According to r2SCAN on r2SCAN+rVV10 geometries, intact adsorbed HfI4 on amorphous SiO2 with 4.1 OH per nm² (coverage 0.69 per nm²) (remark: one small patch, and a learned potential made the glass; the surface is metastable, as it has a lower form) has a change in vacuum level on adsorption (after minus before) of 0.73 eV.

At the PBEsol (partly with r2SCAN force constants) + T-matrix and Boltzmann transport level, Ge on C's site in 4H-SiC (P63mc) (4H polytype, hexagonal (h) C site, charge +2, 2 unpaired electrons, no free-carrier scattering, 1e20 defects/cm³, averaged over directions) (remark: the same calculation in r2SCAN missed its lab check on dopants that give free carriers; the defect's scattering is probably a little low; leaves out scattering by the defect's spin or reorientation; rough, as its electronic state depends on the k-points; the force constants are rough; sensitive to a small gap between the defect's levels) shows a phonon thermal conductivity at 300 K with defect-induced force-constant changes but no mass difference of 98.7 W m⁻¹ K⁻¹.

At the r2SCAN ΔSCF level, the point defect Zn_Ga in IGZO (P2/m) (Ga and Zn ordered in rows, charge -1, atom: O with 1 Ga at 1.86 Å and 3 Zn at 1.95 to 2.21 Å, 2.0 Å from the defect) (remark: such values missed their lab check) shows an O 1s core-level shift relative to the same site in the perfect crystal of -0.78 eV, an O 1s XPS chemical shift vs. the mean of all oxygen sites in the defect-free crystal of -0.52 eV, an initial-state term of ΔEB(O 1s) (defective minus perfect crystal, same site) of -0.74 eV and a final-state relaxation contribution to the O 1s BE shift from the perfect-lattice value at the same site of -0.04 eV.

According to r2SCAN+rVV10//rev-vdW-DF2, SiI2OC(CH3)(CHC(CH3)(O)) adsorbed on Ru/Si-terminated CsCl-type RuSi(110) (remark: the same calculation in rev-vdW-DF2 missed its lab check) has an E_form relative to CH4, H2O, SiH4, HI and H2 gases of 1.41 eV.

According to r2SCAN + Boltzmann transport with a constant mean free path, rock-salt TiC (Fm-3m) (r2SCAN structure) (remark: this method missed its lab check; the mean Hall coefficient's sign depends on the scattering that is assumed) has an initial slope dρ_H/dB of the ordinary Hall resistivity at 295 K (negative if electron-like) of -4.26 ×10⁻¹⁰ m³/C.

At the r2SCAN+rVV10 level, polar orthorhombic (Pca21) HfO2 with Be on 3.12% of the cation sites and compensating vacancies on 1.56% of the O sites ((001) film at +2% biaxial strain, one quasi-random Hf31BeO63 cell, single domain, axis 1 the long one and 3 along the polarization as counted from fluorite) (remark: not checked against measurements) shows an out-of-plane d33,f of a substrate-clamped film of -7.04 pm/V.

At the harmonic transition-state theory on optB88-vdW//rev-vdW-DF2 level, H loss from cyclo[CH2CH2CH2CH2CH2CH]* to the surface, giving cyclo[CH2CH2CH2CH2CHCH]* + H*, on Mo(110) (remark: the same calculation in rev-vdW-DF2 missed its lab check on barriers) shows a lg(k_fwd/s⁻¹) at 200 °C of 10.5, a lg(k_fwd/s⁻¹) at 300 °C of 10.9, a lg(k_fwd/s⁻¹) at 400 °C of 11.2 and a base-10 logarithm of the per-site reverse rate constant in s⁻¹ at 300 °C and unit coverages of 4.5.

At the HSE06 (relaxed in HSE06) level, interstitial O in amorphous In-Ga-Zn oxide (In:Ga:Zn = 3:1:2) (at a site where it rests at charge 0 as a peroxide ion, with O bonded to Ga at 1.92 Å, Zn at 1.98 Å, and O bonded to Ga at 2.02 Å, Ga at 2.09 Å, Fermi level at the conduction band minimum, against ½O2) (remark: a learned potential made the glass; not checked against measurements, and a related check on crystals missed; one site in one model) shows a defect formation energy, q = 0 of 0.84 eV, a defect formation energy, q = -1 of 0.88 eV and a defect formation energy, q = -2 of -0.41 eV.

According to r2SCAN molecular dynamics, a recoiling Ge atom in germanium (Fd-3m) (PKA coordinated by 4 Ge, 144-atom supercell, 0 K, recoil direction [0.69 1 -0.38], 54° from the direction to a bonded neighbor, impact parameter 1.3 Å with the Ge atom 4.5 Å ahead, single trajectory, PKA energy 27.1 eV) has a primary knock-on atom (PKA) kinetic energy Ek at a simulation time of 669.98 fs of 0.21 eV.

According to scalar-relativistic LDA, a pair of neutral Be and C atoms in vacuum (CM-frame energies, classical scattering off the repulsive wall of the lowest electronic state found) (remark: not checked against measurements) has a momentum transfer cross-section σmt at a collision energy of 100 eV of 0.879 Å², a momentum transfer cross-section σmt at a collision energy of 300 eV of 0.379 Å², a momentum transfer cross-section σmt at a collision energy of 1000 eV of 0.129 Å² and a momentum transfer cross-section σmt at a collision energy of 3000 eV of 0.0364 Å².

According to HSE06 on r2SCAN geometries, an O vacancy (charge +1; the missing O was bonded to 3 Ga; nearest metals Ga at 1.7 Å, Ga at 1.7 Å, Ga at 2.5 Å, Ga at 3.1 Å and Ga at 3.1 Å) in glassy Ga2O3 (remark: not checked against measurements; a learned potential made the glass; this form is never the stable one in HSE06) has a standard deviation of the full EPR spectrum due to In, Ga and H hyperfine splittings of 92.3 mT, a second-moment width √M2 of the full In, Ga and H ESR hyperfine envelope omitting the nucleus with the largest share of M2 of 33.1 mT and a participation ratio (PR) of the spin density as a fraction of a roughly 180-atom cell of 0.034.

According to LAK ΔSCF on r2SCAN geometries, a Ga atom (neighbours O at 1.80, 1.85 and 1.90 Å; H at 1.58 Å; nearest metal Ga at 3.08 Å; 1.58 Å from the defect) at an O vacancy holding one H (charge +1; as H on metal; the missing O was bonded to 3 Ga; nearest metals Ga at 1.8 Å, Ga at 2.0 Å, Ga at 2.0 Å, Zn at 3.2 Å and Ga at 3.4 Å) in amorphous Ga-Zn-O with Ga:Zn = 5:1 (remark: not checked against measurements; a learned potential made the glass; includes a lasting rearrangement of the glass; without the cell's charged background, about 0.2 eV higher per unit of positive charge) has a core-electron binding energy shift ΔCEBE of Ga 2p from the Ga mean in the defect-free film of -0.14 eV.

At the DFT (r2SCAN) level, interstitial H in amorphous In-Zn oxide (In:Zn = 2:1) (charge -1, with H bonded to Zn at 1.74 Å, In at 1.85 Å, and 2.65 Å from the nearest O) (remark: a learned potential made the glass; this method's wavenumbers just missed their lab check) shows a highest H vibrational frequency in the harmonic approximation of 1446 cm^-1 and a Bader charge of the hydrogen atom of -0.40 e.

At the DFT (PBEsol) level, a rutile TiO2 supercell (16 formula units) containing 1 oxygen vacancy and 2 Al substituting for Ti (lowest-energy arrangement considered, +2% biaxial epitaxial strain, (110) film, space group Cm, ideal rutile axes ordered a ≤ b, single-domain state at 0 K with strain held fixed) (remark: the same calculation in r2SCAN+rVV10 missed its lab check; the rutile cell can't hold a distortion that may lower it; for one orientation of the dopants; the cell is polar, so this may be a frozen ferroelectric's response; r2SCAN+rVV10 missed a lab check of how strain shifts anatase's soft mode; undoped rutile TiO2 comes out much too soft) shows an induced OOP polarization at 1 MV/cm (dielectrically softer sense) of 4.52 μC cm⁻² and a dielectric energy storage density under 1 MV/cm perpendicular to the film for the softer field sign of 2.26 J/cm³.

At the DFT (r2SCAN) level, a vacancy of Si in HfSiO4 (I41/amd) (net spin 2 μB at charge -2 and 1 μB at charge -3) (remark: one charge is never the lowest (negative U); the spin is unsure; such energies were too low in their lab check) shows a vertical emission energy for radiative capture of an electron by the defect in charge state -2 of 2.99 eV, a Franck-Condon photoionization energy for electron release from charge -3 of 5.12 eV, a vertical emission energy for radiative hole capture at charge state -3 of 0.87 eV and an E_opt (vertical), hole photoionization to the valence band from charge -2 of 3.01 eV.

According to DFT (r2SCAN), Si at the Mo(110)/TiN(001) coincidence interface (lowest-energy interstitial position, area per solute 0.84 nm², commensurate at 12:10 surface cells, twist angle of 26.2°, in-plane strains of -1.9% and -4.1% in TiN) (remark: not checked against measurements; an idealized interface, with no sites tried inside the TiN) has a dopant or impurity segregation energy, bulk Mo substitutional site as zero (negative if trapped) of -1.51 eV.